We ran PBEsol on La2Ru3RhSi2P2 (space group C2) and found that its density of states N(E) averaged over approximately EF ± 0.4 eV is 0.449 states/eV per atom and its enthalpy of mixing ΔH_mix from the I4mm end members LaRu2SiP and LaRh2SiP is -4.192 meV atom⁻¹.
When Mn3Fe6CoPt2 (space group Pmm2) is calculated with PBEsol (remark: doubtful), the density of states N(E) averaged over approximately EF ± 0.4 eV is 1.044 states/eV per atom, the spin polarisation of the electronic states near the Fermi level is -9.70 % and the largest local spin magnetic moment μ_spin is 2.771 μB.
We ran HSE06 on the point defect In(Mg) in SrMgAu2Ga2 (space group P-3m1) (1 out of 9) (remark: doubtful) and found that its substitution energy E_sub is 0.8 eV.
When the point defect Ga(B) in W3B2 (space group P4/mbm) (1 out of 12) is calculated with r2SCAN, the substitution energy E_sub is 2.5 eV.
We ran HSE06 on the point defect Ta(Hf) in Y2HfN3 (space group P-3m1) (1 out of 4) and found that its density of states N(E) averaged over approximately EF ± 0.4 eV is 0.185 states/eV per atom.
When a neutral N vacancy (next to 1 Ta and 5 W) in Ta2W3MoN6 (space group Cm) (36-atom cell) is calculated with r2SCAN, the density of states N(E) averaged over approximately EF ± 0.4 eV is 0.359 states/eV per atom.
We ran r2SCAN on a (110) slab of Hf3RuZn2 (space group P4/mmm) (d_slab = 9.1 Å) and found that its density of states N(E) averaged over approximately EF ± 0.2 eV is 0.721 states/eV per atom.
We ran TM on LaScCu4 (space group P6/mmm) (remark: doubtful: it includes the strain energy of another functional's geometry) and found that its formation energy from the elements is -0.1 eV/atom.
When a (010) slab of Ga3NPSb (space group Cm) (d_slab = 5.6 Å) is calculated with HISS (remark: doubtful: it includes the strain energy of another functional's geometry), the surface formation energy is 0.6 J m⁻².
When HfTaGe (space group P4/nmm) is calculated with PET-MAD-S 1.6 (machine-learned potential), the elastic tensor component C11 is 155.1 GPa, the elastic tensor component C12 is 206.6 GPa, the elastic tensor component C13 is 68.11 GPa, the elastic tensor component C33 is 322.1 GPa and the elastic tensor component C44 is 66.84 GPa.
When HgZn2SeTe2 (space group Cm) is calculated with PET-MAD-S 1.6+D3(BJ) (machine-learned potential), the compression modulus is 50 GPa.
When the (100) surface of UOSe (space group P4/nmm) (3.8 Å film) is calculated with r2SCAN (remark: doubtful), the density of states N(E) averaged over approximately EF ± 0.2 eV is 0.336 states/eV per atom and the spin polarisation of the electronic states near the Fermi level is 100 %.